Sc3Ga4Ge2(10-10) (P-62m), film 11.9 angstroms in thickness by HSE12 → theoretical band gap 0.00 eV
LaScTa2O8 (P2) by SOGGA11-X → theoretical band gap 7.86 eV
Hf6Zr2N(111) (Fm-3m), film 15.4 angstroms in thickness by DFT-r2SCAN → theoretical band gap 0.00 eV
Pd2NiTe2(010) (Ibam), film 22.5 angstroms in thickness by DFT-HSE06 → theoretical band gap 0.00 eV
CsK2CdF5 (Immm), (100) surface, 8.7 Å film by DFT-HSE06 → theoretical band gap 5.98 eV
ScAgSe2 (P2_12_12_1) by r²SCAN+D3(BJ) → theoretical band gap 1.14 eV
ZrRhAg2(100) (I4/mmm), film 7.6 angstroms in thickness by DFT-HSE06 → theoretical band gap 0.00 eV
Zr2Rh2In(100) (P4/mbm), film 7.5 angstroms in thickness by MGGAC → theoretical band gap 0.00 eV
WPt2(001) (Cmcm), film 11.3 angstroms in thickness by DFT-r2SCAN → theoretical band gap 0.00 eV
Ti2Pt2Pd(100) (P4/mbm), film 10.9 angstroms in thickness by HISS+SOC → theoretical band gap 0.00 eV
Cu2SnS3 (Cc) by DFT (LDA) → theoretical band gap 0.00 eV
Sb2OS2 (Cmc2_1) by GW (G0W0@r²SCAN) → theoretical band gap 1.05 eV
TiNb2Mo3(010) (Amm2), film 9.1 angstroms in thickness by DFT-r2SCAN → theoretical band gap 0.00 eV
TaV2Ge2 (P4/mbm) by PBEsol+DMFT → theoretical band gap 0.00 eV
Ti2InN(11-20) (R3m), film 4.6 angstroms in thickness by DFT-HSE06 → theoretical band gap 0.00 eV; vs measured: bulk Ti2InN (Cr2AlC type, P63/mmc): band gap 0 eV (a metal, no gap)
TiTa2(110) (I4/mmm), film 11.6 angstroms in thickness by DFT-r2SCAN → theoretical band gap 0.00 eV
Ag9Cu(110) (P4/m), film 18.0 angstroms in thickness by DFT-HSE06 → theoretical band gap 0.00 eV
SrZn2F6 (P-31m) by optB88-vdW → theoretical band gap 4.60 eV
WRh5 (P-62m) by r²SCAN+D3(BJ)-ATM+SOC → theoretical band gap 0.00 eV
LaOs2Cu2C (P4/mmm) by HSEsol+SOC → theoretical band gap 0.00 eV
Ti4TaRu (C2/m) by DFT-HSE06 → theoretical band gap 0.00 eV
SrHfP2(11-20) (R3m), film 5.7 angstroms in thickness by DFT (LDA) (remark: doubtful: the gap is so narrow that the bands may be crossed or inverted) → theoretical band gap 0.11 eV
Ni3Pd3C2 (C2) by r²SCAN+rVV10 → theoretical band gap 0.00 eV
ZrRuRhGa (F-43m) by DFT-HSE06 → theoretical band gap 0.00 eV